- Mg2TiPd9 (space group P4/mmm), W substituting for Ti, 1 in 4: SevenNet-0 (machine-learned potential) substitution energy 2.43 eV
- AlAg (space group Fd-3m), Zn substitutional on Al, 1/16 substitution: AM05 (remark: doubtful: it includes the strain energy of another functional's geometry) substitution energy 0.11 eV